First-principles data

| Crystal | Space group | Case | Functional | Density of states N(E) averaged over approximately EF ± 0.4 eV [states/eV per atom] |
|---|---|---|---|---|
| Nb2GaN | P63/mmc | - | vdW-DF3-opt1 | 0.495 |
| Pt4Pd5Ge4 | I4/m | - | HSE06 | 0.240 |
| ZrIn2Ga | P4/mmm | - | PBEsol | 0.427 |
| Y2IrNiAl | Imm2 | Pd_Ir, 25% Pd doping | PBEsol | 0.751 |